Simulation summary

At the r2SCAN+D3(BJ)-ATM level, Sb on the Al site in B2 IrAl (1 in every 16 substituted) shows a substitution energy of 4.86 eV.
At the DFT (PBEsol) level, O on the N site (site 1 of 6) in Sn2GeSi3N8 in Cm (1 in every 16 substituted) shows a substitution energy of -1.45 eV.
According to DFT (r2SCAN), Cd substituting for Al (site 2 of 2) in GaAl3N4 in P-4m2 (1 in 24) has a substitution energy of 6.22 eV.
According to vdW-DF2, Zn on the Si site in L21 Co2FeSi (1 in every 8 substituted) has a substitution energy of 0.01 eV.